DFT results

formula & space group & system & method & remark & result \\
\hline
zinc blende GaN with B on 16.7% of the cation sites & - & stress-free, one quasi-random Ga40B8N48 cell & r2SCAN & the same calculation in HSE06 missed its lab check & theoretical band gap (counting any defect levels) 2.7 eV \\
RhCl(CO)* dissociation into RhCl* and CO* on the Al/Rh-terminated RhAl(110) surface & - & - & harmonic transition-state theory on RPBE//rev-vdW-DF2 & - & log10 of the forward rate constant in s⁻¹ (200 °C) 3.2; log10 of the forward rate constant in s⁻¹ (300 °C) 5.0; log10 of the forward rate constant in s⁻¹ (400 °C) 6.2; log10 of the backward rate constant in s⁻¹ (300 °C, per site at unit coverages) 8.6 \\
amorphous multicomponent oxide with In, Ga and Zn cations in a mole ratio of 2:1:1 & - & Zn atom (bonded to 4 O; 3.49 Å from the defect) at an O vacancy (charge 0; the missing O was bonded to 1 In, 1 Ga and 1 Zn; nearest metals Zn at 1.5 Å, Ga at 1.7 Å, In at 2.1 Å, Ga at 2.9 Å and Zn at 3.5 Å) & r2SCAN & not checked against measurements; a learned potential made the glass; with the core hole its sign may differ & initial-state Zn 1s binding-energy shift (relative to its element's mean in the defect-free film) 0.05 eV; initial-state Zn 1s binding-energy shift (relative to the same atom without the defect) -0.03 eV \\
adsorbate-free m-ZrO$_2$($\bar{1}$11) & - & etch step CCl4(g) → CCl3 (near the surface, with no covalent bond to it) + Cl (on 1 Zr), where the CCl3 is held as a cation (CCl4 breaking its C-Cl bond), 1.33 nm² cell & transition-state theory on RPBE//r2SCAN+rVV10 & not checked against measurements & log10 of the rate of crossing the barrier in s⁻¹ (from the gas at 1 Torr, per free site, 25 °C) -22.6; log10 of the rate of crossing the barrier in s⁻¹ (from the gas at 1 Torr, per free site, 250 °C) -12.1; log10 of the rate of crossing the barrier in s⁻¹ (from the gas at 1 Torr, per free site, 600 °C) -6.4 \\
VSi$_2$ & P6$_2$22, #180 & free-standing (0001) slab, 0.42 nm thick,, 2 atomic layers & RPBE on rescaled r2SCAN geometries & - & density of states at the Fermi level 0.275 states/(eV atom) \\
interstitial F in amorphous In-Ga-Zn-O with an In:Ga:Zn atomic ratio of 10:1:1 & - & at a site where it rests at charge -1 as a fluoride ion, with F bonded to In at 2.14 Å, In at 2.17 Å, Fermi level at the conduction band minimum, against ½F2 & HSE06 & a learned potential made the glass; not checked against measurements; one site in one model & formation energy (charge -1) -2.44 eV \\
low quartz (SiO$_2$) & - & Ge–K defect pair (Ge$_{\mathrm{Si}}$–K$_{\mathrm{i}}$), charge +1, atom: Ge with 4 O at 1.72 to 1.76 Å, part of the defect & r2SCAN & - & Bader charge of Ge (ground state) 2.56 e \\
monoclinic HfO$_2$ & - & S incorporated on the O sublattice (S$_{\mathrm{O}}$), charge +1, spin 1/2, on the O site with 3 Hf at a mean 2.08 Å, about C1 symmetry, nucleus: O with 3 Hf at 2.06 to 2.15 Å, 3.0 Å from the atom with the most spin & r2SCAN on HSE06 geometries & this charge is never the stable one; in a test radical the isotropic part was over 25% off the all-electron value & isotropic ¹⁷O hyperfine coupling a -8.15 MHz; axial ¹⁷O hyperfine coupling b (A∥ = a + 2b) -4.37 MHz \\